First-principles data

amorphous InGaZnO₄, In atom (with a share of the trapped electrons; neighbours O at 2.13, 2.19, 2.20 and 2.51 Å; nearest metal Zn at 2.75 Å; 3.85 Å from the defect) at an O vacancy holding one H (charge -1; as H on metal; the missing O was bonded to 1 Ga and 2 Zn; nearest metals Ga at 1.7 Å, Zn at 1.9 Å, Zn at 2.1 Å, Ga at 3.2 Å and Ga at 3.6 Å) / DFT-r2SCAN (remark: such values missed their lab check, which had only other elements; a learned potential made the glass; it may ionize in a larger cell; metals trap two of the electrons, and in HSE06 such forms are almost never as stable as charge +1) / ¹¹⁵In NMR quadrupolar coupling parameter C_Q: -284 MHz / η_Q: 0.43
Cl/RuAl(110) with 1.0 Cl atoms nm⁻² adsorbed on the originally clean surface, reaction 1/2 Cl2(g) → Cl(surface), 1.00 nm² surface cell / RPBE//r2SCAN+rVV10 (remark: r2SCAN+rVV10 missed its lab check; r2SCAN+rVV10's magnetism here may be an artefact) / cumulative average reaction energy up to this coverage, starting from zero: -1.81 eV
elementary step Mo(OH)Cl₄* + * → MoCl₄* + OH* on tetragonal MoSi₂(112) with Si termination / harmonic transition-state theory on r2SCAN+rVV10//rev-vdW-DF2 (remark: the same calculation in rev-vdW-DF2 missed its lab check on barriers; no saddle was found on the path; further bonds break past the saddle) / log10 of the site-normalized backward rate constant in s⁻¹ at unit coverages, 300 °C: 8.9
zincblende gallium arsenide (F4̄3m, No. 216), H_As defect, uncharged, H shifted off its lattice site, akin to an interstitial next to a vacancy, 1E20 defects per cm³ / r2SCAN + T-matrix and Boltzmann transport (remark: this method missed its lab check; rough, as an atom is too loosely held to be harmonic) / relative lowering of the 300 K lattice thermal conductivity: 71 % / defect contribution to the thermal resistivity at room temperature: 57 m K/kW
amorphous Al₂O₃ film surface carrying 7.2 fluorine atoms per nm², reaction Al* + 3 F* + 3 Hacac(g) → Al vacancy + Al(acac)3(g) + 3 HF(g) at a top Al atom (originally bonded to 2 O and 2 F), 1.11 nm² surface cell / rev-vdW-DF2//r2SCAN+rVV10 (remark: r2SCAN+rVV10 missed its lab check on which materials etch; one patch of a glass that a learned potential made; the surface is metastable, as it has a lower form) / net reaction energy per atom removed: 1.86 eV
the gas-phase dissociative electron attachment e⁻ + HCOF → HCO + F⁻ / PBE0-D3(BJ)//ωB97X-D3(BJ) (remark: not checked against measurements) / thermochemical threshold at 0 K: 1.89 eV
CH₃C* → CH₃* + C* on Ir(111) / RPBE//rev-vdW-DF2 (remark: not checked against measurements) / reaction energy for separately adsorbed reactants and products: 1.07 eV
ligand dissociation (Al(CH₃CH(CH₂)CH₃)3I* → Al(CH₃CH(CH₂)CH₃)2I* + CH₃CH(CH₂)CH₃*) on the Al termination of Al₃Ti(110) / optB88-vdW//rev-vdW-DF2 (remark: this method puts whole depositions too far uphill) / reaction energy for separately adsorbed reactants and products: -0.17 eV
gas-phase dissociative ionization e⁻ + HfCl3(SMe) → HfCl3⁺ + SMe + 2 e⁻ / CCSD(T)//ωB97X-D3(BJ) (remark: not checked against measurements) / thermochemical threshold at 0 K: 11.68 eV
interstitial H in amorphous In-Ga-Zn oxide (In:Ga:Zn = 2:1:1), mean over samples / HSE06 (relaxed in HSE06) + transition-state theory with r2SCAN prefactors (remark: a learned potential made the glass; the activation energy is too high, to judge by measurements) / log D (base 10, D in cm²/s) at 100 °C with E_F pinned at the CBM and trapping in the -1 charge state: -18.7 / log D (base 10, D in cm²/s) at 200 °C with E_F pinned at the CBM and trapping in the -1 charge state: -15.0 / log D (base 10, D in cm²/s) at 300 °C with E_F pinned at the CBM and trapping in the -1 charge state: -12.6 / log D (base 10, D in cm²/s) at 400 °C with E_F pinned at the CBM and trapping in the -1 charge state: -11.0
α-quartz silica (P3₂21, No. 154), Al_Si–C_O pair, defect charge of +3 / DFT-r2SCAN / O Bader charge (mean of 2 atoms, 3.5 Å from defect centre): -1.62 e / net atomic charge from Bader analysis for one O atom 3.6 Å from the center of the defect: -1.57 e / O Bader charge (mean of 2 atoms, 3.9 Å from defect centre): -1.60 e / net atomic charge from Bader analysis for one O atom 4.2 Å from the center of the defect: -1.65 e / net atomic charge from Bader analysis for one O atom 4.3 Å from the center of the defect: -1.60 e / net atomic charge from Bader analysis for one Si atom 4.7 Å from the center of the defect: 3.21 e
hcp Ru (112̄4)[11̄00] symmetric tilt grain boundary containing B, 1 solute atom per 0.65 nm² / DFT-PBEsol (remark: only its sign in r2SCAN was checked against measurements) / effect of solute on work of separation, per solute atom, Rice-Wang (positive = cohesion-enhancing, negative = embrittling), without solute rearrangement to other surface sites: 0.48 eV
monoclinic hafnium oxide (P2₁/c, No. 14), F_O–V_O pair, 3-fold Hf-coordinated O site (mean distance 2.08 Å) and 3-fold Hf-coordinated O site (mean distance 2.08 Å), total magnetic moment 1 μB for q = +2 and 0 μB for q = +1, metastable configuration for q = +1 / HSE06 + one-dimensional multiphonon theory (remark: the pair isn't bound at some charges; other routes probably dominate; such values missed their lab check badly, and real capture can be far faster) / electron trapping cross-section at room temperature, direct multiphonon mechanism, trap charge +2 before capture: 5.8e-17 cm² / electron trapping cross-section at 150 K, direct multiphonon mechanism, trap charge +2 before capture: 4.3e-17 cm² / electron trapping cross-section at 450 K, direct multiphonon mechanism, trap charge +2 before capture: 8.6e-17 cm² / C_n (300 K, direct multiphonon capture, defect charge q = +2 before capture): 5.4e-10 cm³/s / E_a of the electron capture cross section around 300 K, defect initially in charge state +2: 0.02 eV
Si(100)-(2×1), with one H on each dimer atom, etch step (*Si)2(*SiH)Si(OCH3) + H2O(g) → (*Si)2Si(OCH3)(OH) + *SiH2 (H2O breaking the Si-Si dimer bond), 1.18 nm² cell / HSE06-D3(BJ)//r2SCAN+rVV10 (remark: not checked against measurements) / E_ads = E(surface + reactant) − E(surface) − E(reactant): -0.31 eV / ΔE_rxn from isolated reactants to product: -0.90 eV
amorphous Si3N4 with 4.3 NH2 and 4.3 NH per nm², SiH2I2 adsorbed, 1.16 nm² cell / ωB97M-V//r2SCAN+rVV10 (remark: not checked against measurements; one patch of a glass that a learned potential made; the adsorbed molecule has a nearly broken bond; the slab has a lower form) / adsorption energy for molecular (undissociated) adsorption, negative if favourable: -1.14 eV
first transition state in the aqueous oxidation of the Si-Si bond of SiH2F-SiH3 (a cluster model of silicon) by peracetic acid, 3 further explicit waters, etchant at 1 mol/L, multistep oxidation; at this point: Si-O forms and 2 H transfers / ωB97M-V/SMD//B3LYP-D4 / Si-Si Wiberg bond order (bond to the leaving group): 0.95 / IAO net charge q(Si) of the central atom: 0.92 e / IAO-derived partial atomic charge on the Si being displaced: 0.31 e / bond order (Wiberg) of the nascent Si–O bond: 0.38
amorphous oxide of In and Ga in the atomic ratio 1:1, In atom (with a share of the trapped electrons; neighbours O at 2.14, 2.16, 2.30, 2.31 and 2.38 Å; nearest metal In at 3.02 Å; 3.11 Å from the defect) at interstitial H (charge -1; as a hydroxyl; nearest metals Ga at 2.4 Å, Ga at 2.4 Å, Ga at 2.6 Å, In at 2.9 Å and In at 3.1 Å) / LAK ΔSCF on r2SCAN geometries (remark: not checked against measurements; a learned potential made the glass; it may ionize in a larger cell; metals trap two of the electrons, and in HSE06 such forms are almost never as stable as charge +1; includes a lasting rearrangement of the glass; without the cell's charged background, about 0.2 eV higher per unit of positive charge) / In 3d XPS binding energy shift vs. the mean over In atoms in the defect-free film: -0.09 eV
transition state of the gas-phase reaction HfCp2Cl2 + HOSiH2OSiH2OH → Hf(OSiH2OSiH2OH)CpCl2 + CpH, singlet path, step 1 of 2; path: direct proton transfer from the second OH; second reactant: a molecular model of a pair of neighbouring silanols; surface modeled: silica / ωB97X-D3(BJ) / Hf-O bond distance (bond that forms during the reaction): 2.30 Å / Mayer bond order of the Hf–O bond formed in the reaction: 0.41 / H-C bond distance (bond that forms during the reaction): 1.48 Å / Mayer bond order of the H–C bond formed in the reaction: 0.46 / H-O bond distance (bond that forms during the reaction): 2.88 Å / Mayer bond order of the H–O bond formed in the reaction: 0.00
Ge4Se3S (P-1), Zr on Ge's site, an ordered alloy, on the 2i site with 1 S + 2 Se neighbours at a mean 2.53 Å, in the growth that favours it most, with chemical potentials relative to the elements of -4.2 eV for Zr and 0 eV for Ge / r2SCAN+rVV10 with HSE06 band edges (remark: a lower state may be missing; not checked against measurements) / defect formation energy ΔH_D,q (q = +2, E_F = E_V): 1.14 eV / defect formation energy ΔH_D,q (q = +1, E_F = E_V): 1.70 eV / defect formation energy ΔH_D,q (q = 0, E_F = E_V): 2.81 eV / formation energy for E_F in the middle of the band gap: 2.43 eV
an isolated pair of neutral Co and Hg atoms, lowest electronic state found, relative to the separate atoms / scalar-relativistic LDA (remark: not checked against measurements) / interatomic potential at 0.35 Å: 7663.5 eV / interatomic potential at 0.4 Å: 5208.8 eV / interatomic potential at 0.45 Å: 3667.9 eV / interatomic potential at 0.5 Å: 2646.9 eV / interatomic potential at 0.6 Å: 1410.9 eV / interatomic potential at 0.7 Å: 775.4 eV
non-crystalline In–Ga–Zn oxide with [In]:[Ga]:[Zn] = 10:1:1, O atom (of a hydroxyl; neighbours In at 2.08 Å (which has 5 O), In at 2.21 Å (6 O); H at 0.983 Å; 0.98 Å from the defect) at interstitial H (charge -1; as a hydroxyl; nearest metals In at 2.5 Å, In at 2.8 Å, In at 2.8 Å, Ga at 2.8 Å and Zn at 2.9 Å) / LAK on r2SCAN geometries (remark: such values missed their lab check; a learned potential made the glass; it may ionize in a larger cell; metals trap two of the electrons, and in HSE06 such forms are almost never as stable as charge +1; includes a lasting rearrangement of the glass; the sign means little, as η is near 1) / ¹⁷O quadrupolar coupling constant C_Q: -6.10 MHz / η_Q: 0.88
reaction cyclo[C(CH2CH3)CH2CHCHCHCH]* → PhEt* + H* on Mo(321), PhEt: ethylbenzene / RPBE//rev-vdW-DF2 / activation energy from the adsorbed reactant: 0.28 eV
fully passivated Ge(100)-2×1 with one OH on each dimer atom along one side of the row and one H on each along the other, band of the O-H stretch of hydrogen-bonded OH bonded to Ge (one mode per cell) at the reacting site after the step O-H* + Hf(NMe2)4 → O-Hf(NMe2)3* + HNMe2, cell area 1.3 nm² / r2SCAN+rVV10 (remark: not checked against measurements; this method's intensities are noisy on Si and Ge, and weak ones by twofold or more; the product may have lower forms) / IR intensity per cell with the field normal to the surface: 240 km/mol
the reaction Al(CH3CH(CH2)CH3)(iPr-amd)* → Al(iPr-amd)* + CH3CH(CH2)CH3* on Al-terminated θ-CuAl2(001), iPr-amd: N,N'-diisopropylacetamidinate / rev-vdW-DF2 (remark: the saddle has no imaginary mode on a rigid slab) / Al-C bond length in the transition state (breaking bond): 2.38 Å / q_ads(TS), net Bader charge: -1.71 e / zero-point energy correction to the forward activation energy: -0.05 eV
N vacancy with added H near the interface of pseudomorphic Al0.25Ga0.75N on GaN(0001), 1.6 Å from the Al₀.₂₅Ga₀.₇₅N/Ga-face GaN(0001) interface (interface 1), on the GaN side / DFT-HSE06 (remark: one site in one model; its depth differs with its charge) / integrated spin density in charge state +1: 1 μ_B / H–Ga bond length, the shortest bond of the H atom, in charge state +1: 1.783 Å / intrinsic atomic orbital (IAO) partial charge of H in charge state +1: -0.14 e / Hirshfeld spin population of the most spin-polarized atom, Ga, charge state +1: 0.22 μ_B
hydroxylated h-La₂O₃(0001) (rearranged, surface OH) after OH → Cl substitution at 10.0 nm⁻², reaction OH(surface) + HCl(g) → Cl(surface) + H2O(g), 1.20 nm² surface cell / r2SCAN+rVV10 (remark: not checked against measurements; a rebuilt layer, which a real surface needn't reach) / cumulative average reaction energy up to this coverage, starting from zero: -0.71 eV / mean energy of reaction for raising the coverage from 7.5 per nm² to this value: -0.55 eV
the gas-phase dissociative electron attachment e⁻ + Mo(Me-amd) → Mo⁻ + Me-amd, Me-amd: N,N'-dimethylacetamidinato / B2GP-PLYP-D3(BJ)//ωB97X-D3(BJ) (remark: not checked against measurements) / thermochemical threshold at 0 K: 2.33 eV
MoSe₂ (2H polytype, P63/mmc) containing 5.0×10²⁰ V atoms per cm³ on 3.12% of its Mo lattice sites, layered bulk, periodic dopants (q = 0), undoped r2SCAN+rVV10 cell, w/o SOC / r2SCAN on r2SCAN+rVV10 geometries (remark: the same calculation in HSE06 missed its lab check) / calculated doping-induced band gap change between the host-like band edges: -0.033 eV
amorphous oxide of In and Zn in the atomic ratio 1:1, O atom (bonded to 1 In and 3 Zn at 1.87 to 2.27 Å), undefected host, quenched structure no. 3 / r2SCAN with semicore states (remark: such values missed their lab check; a learned potential made the glass) / ¹⁷O quadrupolar coupling constant C_Q: 3.10 MHz
the gas-phase dissociation NiCl2(PH3) → NiCl2 + PH3 / B2GP-PLYP-D3(BJ)//ωB97X-D3(BJ) (remark: not checked against measurements) / bond dissociation energy at 0 K: 0.86 eV
uncovered GaN (101̄0) crystal face, etch step CHF3(g) → CF2 (near the surface, with no covalent bond to it) + F (on 1 Ga) + H (on 1 N) (CHF3 breaking its C-F bond), 0.99 nm² surface cell / r2SCAN+rVV10 (remark: charges from the smooth valence density) / net atomic charge of the reacting Ga in the TS from Bader analysis: 1.69 e / net atomic charge of the reacting N in the TS from Bader analysis: -1.54 e / net atomic charge of the reacting C in the TS from Bader analysis: 1.40 e / net atomic charge of the reacting F in the TS from Bader analysis: -0.66 e
[Ta(C₇H₃NO₄)(OH)₃(H₂O)] (solvent: water), pentagonal bipyramidal, singlet, ligand bound by 2 carboxyl O and 1 ring N; ligand, in any protonation state: dipicolinate / ωB97M-V/SMD//B3LYP-D4 with 12 explicit outer waters / net intrinsic atomic orbital charge of the outer-sphere water molecules: 0.12 e